{"compound": "W at the Hf site near the interface of a-HfO2 on ML WSe2", "system": "d = 3.4 Å from interface 1 into a-HfO2, local coordination 6 × O", "method": "HSE06+D3(BJ)", "remark": "one site in one model; this method missed its lab check", "A_iso(183W) of the atom with the highest spin population, q = +1 [MHz]": 29.6}
{"compound": "tungsten on the gallium site with added hydrogen near the interface of a-SiO2 on a-InGaZnO4", "system": "depth in a-InGaZnO4 = 0.3 Å, relative to interface 1", "method": "DFT-HSE06", "remark": "one site in one model; the passivant doesn't stay bonded at the defect; this method missed its lab check", "A_iso(183W) of the atom with the highest spin population, q = +1 [MHz]": -64.4}